First-principles data

At the LAK level, Ga8Rh3Y3 [Immm, orthorhombic] (r2SCAN-relaxed structure, a < b < c) shows an average Fermi velocity of 4.07 ×10⁵ m/s.
According to HSE06, V_O defect in the interface region of a-HfO2 on a-InGa3Zn2O8 (a-InGa3Zn2O8 side of interface 1, d = 0.7 Å) (remark: one site in one model; one charge is only metastable; the glass itself may hold the carrier; a nearby site is lower; a lower state of another sort isn't counted; a lower structure may be missing; this method missed its lab check) has a thermodynamic transition level ε(+2/0) relative to the valence band maximum of amorphous InGa3Zn2O8 of 3.06 eV.
According to transition-state theory on r2SCAN+rVV10, the reaction O-H* + HfCp2Cl2 → O-Hf(C5H5)2Cl* + HCl (HfCp2Cl2 = dichlorobis(cyclopentadienyl)hafnium) on methylated amorphous SiO2 as a model for SiOCH, with 2.8 Si–CH3 nm⁻² and 1.4 OH nm⁻² (1.45 nm² slab cell, gas phase at 10 Pa) (remark: this method missed its lab check on sticking probabilities; one patch of a glass that a learned potential made; the slab may have a lower form) has an Arrhenius parameter Ea for the rate constant from the adsorbed state at 250 °C of 0.56 eV, a log10(A / s⁻¹) for the reaction from the adsorbed state at 250 °C of 11.7, a common logarithm of the forward reaction rate coefficient (per second, from the adsorbed state) at 250 °C of 6.3, a log10 of the backward rate constant (s⁻¹) at 250 °C of 8.2 and a log10 γ (γ = reaction probability per collision) at 250 °C of -4.4.
At the r2SCAN level, a Ga atom (neighbours O at 1.89, 1.91, 1.92, 1.93 and 2.13 Å; nearest metal Zn at 2.78 Å; 4.65 Å from the defect) at an O vacancy (charge +1; the missing O was bonded to 3 Ga; nearest metals Ga at 1.8 Å, Ga at 2.0 Å, Ga at 2.3 Å, Ga at 3.2 Å and Ga at 3.7 Å) in amorphous Ga-Zn oxide (Ga:Zn = 5:1) (remark: not checked against measurements; a learned potential made the glass; this method's Ga and In couplings were 30 to 70% too small in two measured radicals; the isotropic part lacks core polarization; this form is never the stable one in HSE06) shows a ⁶⁹Ga isotropic hyperfine coupling constant of 64.6 MHz, a ⁶⁹Ga principal hyperfine coupling (smallest in magnitude) of 61.9 MHz, a principal value of A(⁶⁹Ga) with the second-largest magnitude of 62.1 MHz and a principal value of A(⁶⁹Ga) with the largest magnitude of 69.9 MHz.
According to r2SCAN ΔSCF on HSE06 geometries, the mean line of the regular Ge atoms inside the Ge in a stack of HfO2 on (001)-oriented Ge (remark: one small model of the interface) has a difference of the Ge 2p binding energy from that of gaseous GeH4 (the solid's counted from the valence band maximum of Ge, and the gas's from the vacuum level) of -7.42 eV.
According to B2GP-PLYP-D3(BJ)//ωB97X-D3(BJ), the gas-phase dissociative electron attachment e⁻ + SbHMe2 → SbHMe⁻ + CH3 (remark: not checked against measurements) has a thermochemical threshold Eth(0 K) of 1.39 eV.
At the B2GP-PLYP-D3(BJ)//ωB97X-D3(BJ) level, the removal of one hydrogen atom from an isolated AsO2H molecule to leave AsO2 (remark: not checked against measurements) shows a bond dissociation energy at 0 K of 2.39 eV.
According to HSE06, C on O's site next to a vacancy of O in HfZrO4 [Pc] (polar orthorhombic phase, Hf and Zr in alternate (001) planes, charge +1, spin 1/2, on the O site with 2 Hf and 2 Zr at a mean 2.19 Å and the O site with 2 Hf and 2 Zr at a mean 2.19 Å, about C1 symmetry, nucleus: Zr with 6 O at 2.06 to 2.37 Å and 1 C at 2.45 Å, 2.45 Å from the atom with the most spin) (remark: this charge is never the stable one; the isotropic part is numerically unsure by about 3 MHz; the isotropic part lacks core polarization) has an isotropic component of the ⁹¹Zr hyperfine tensor of -21.6 MHz.
According to rev-vdW-DF2, the SiH4 adsorbate on a tetragonal MoSi2(112) slab with Si termination and a pre-existing F adlayer of 14.5 atoms nm⁻² (supercell area of 1.24 nm²) (remark: the surface itself rearranges; the layer has a lower arrangement that the search missed; may include a further rebuilding of the surface) has a net Bader charge of the adsorbate of 0.06 e, an adsorption-induced work function change of -0.44 eV and an ω_max of the adsorbate (harmonic) of 2205 1/cm.
At the binary-encounter-Bethe (BEB) theory on Hartree-Fock orbitals with an ωB97M-V threshold level, gaseous ZnCl2(CO) (name: carbonyldichlorozinc) (remark: not checked against measurements) shows a maximum total ionisation cross section by electron impact of 11.2 Å² and an energy of the electron-impact ionisation cross-section maximum of 79 eV.
According to r2SCAN, tungsten disilicide (WSi2) [I4/mmm, tetragonal] (C11b phase, pure shear stress on the (010) plane in the [100] direction) (remark: past the first instability in r2SCAN) has a d(W–Si) of the most stretched bond at shear strain γ = 17.5% of 2.825 Å, a d(W–Si) of the most stretched bond at shear strain γ = 21% of 2.876 Å, a d(W–Si) of the most stretched bond at shear strain γ = 24.5% of 2.928 Å, a d(W–Si) of the most stretched bond at shear strain γ = 28% of 2.982 Å, a d(W–Si) of the most stretched bond at shear strain γ = 29.8% of 3.009 Å and a d(W–Si) of the most stretched bond at shear strain γ = 31.5% of 3.034 Å.
At the DD-RSH-CAM level, a copper substitutional on gallium in zincblende gallium antimonide (remark: an unsure finite-size correction; spin-orbit coupling matters here, and is left out; may be too deep; less sure for a partly filled d or f shell; a charge may not be stable; this method missed its lab check) shows a (0/-1) charge transition level above the VBM of 0.19 eV, a (0/-1) charge transition level below the CBM of 0.82 eV, a (-1/-2) charge transition level above the VBM of 0.36 eV and a (-1/-2) charge transition level below the CBM of 0.65 eV.